Calculated properties

formula; space group; theory; result
Ag₂PtSc₈; C2/m; r2SCAN; "shear modulus 36.5 GPa; Young's modulus 94.6 GPa; Poisson ratio 0.30; density 5.35 g/cm³; hydrostatic bulk modulus 76.6 GPa; universal anisotropy index 0.48"
Ga₄Sr₃; Immm; r2SCAN; "unscreened plasma energy of free electrons 2.74 eV; least unscreened plasma energy over polarisations 2.02 eV; lowest plasmon 11.08 eV; plasmonic quality −ε1/ε2 at 633 nm 0.09; sunlight absorbed by an opaque piece 53 %; daylight through a 10 nm film 35 %"
Mg₂Ge; Pnma; r2SCAN; mean interband ε2 from 800 to 2500 nm 6.4
layered perovskite Sr2RuO4; I4/mmm; r2SCAN; "width of hyperbolic range 0.96 eV; mean interband ε2 from 800 to 2500 nm 0.11"